Simulation summary

Within r²SCAN, Na2AcYTe3S (Pm) is found to have a mean separation ⟨d⟩ between sulfur and its 6 closest neighbors of 3.235 Å and a mean separation ⟨d⟩ between tellurium and its 6 closest neighbors of 3.214 Å.
Na2LiSb (P63/mmc) was studied in PET-MAD-S 1.6+D3(BJ) (machine-learned potential), where its atomic volume equals 24.8 Å³ per atom.
Within SOGGA, Pt8Sn (I4/mmm) is found to have a heat of formation of -0.18 eV per atom.
As4S3O (P1) (-1.5% biaxial strain in the (001) plane) was studied in rVV10 (remark: without LO-TO splitting), where its highest phonon wavenumber at q = 0 (without LO–TO splitting) equals 483 cm^-1.